Calculated properties

Within hybrid DFT (HSE06), WMo8 (space group I4/mmm) (remark: doubtful: it includes the strain energy of another functional's geometry) is found to have a ΔEf of 0.0 eV atom⁻¹.
Within DFT-PBEsol, tetragonal LuMn2Sn2 (space group I4/mmm, No. 139) (remark: not the ground state) is found to have a ΔEf of -0.1 eV atom⁻¹.
Within r2SCAN+rVV10, C16H8N2 (space group P-1) (remark: doubtful: it includes the strain energy of another functional's geometry) is found to have a ΔEf of 0.1 eV atom⁻¹.
monoclinic C6H21BN3P (space group Cc, No. 9) was studied in r2SCAN+D3(BJ), where its ΔEf equals -0.2 eV atom⁻¹.
WSSe (space group P3m1) (P3m1 order with 13% unlike pairs) was studied in RPA@r2SCAN, where its ΔEf equals -0.8 eV atom⁻¹.
trigonal Co3PdNi2 (space group P3m1, No. 156) was studied in DFT (r2SCAN) (remark: doubtful: it includes the strain energy of another functional's geometry), where its ΔEf equals 0.1 eV atom⁻¹.
Ta3W6Mo2 (space group C2/m) was studied in DFT (LDA) (remark: doubtful: it includes the strain energy of another functional's geometry), where its ΔEf equals -0.1 eV atom⁻¹.
trigonal Ta2WSi2C5 (space group P3m1, No. 156) was studied in SCAN+rVV10 (remark: doubtful: it includes the strain energy of another functional's geometry), where its ΔEf equals 0.1 eV atom⁻¹.
LaAgGa (space group P63/mmc) was studied in OFR2 (remark: doubtful: it includes the strain energy of another functional's geometry), where its ΔEf equals -0.5 eV atom⁻¹.
Within hybrid DFT (HSE06), hexagonal Ta3GaC2 (space group P63/mmc, No. 194) (remark: doubtful: it includes the strain energy of another functional's geometry) is found to have a ΔEf of -0.7 eV atom⁻¹.
Within r2SCAN+rVV10, monoclinic Sc4InSeS2 (space group P2/m, No. 10) is found to have a ΔEf of -1.6 eV atom⁻¹.
AgCuZnSnSe4 (space group P1) was studied in DFT (r2SCAN), where its ΔEf equals -0.5 eV atom⁻¹.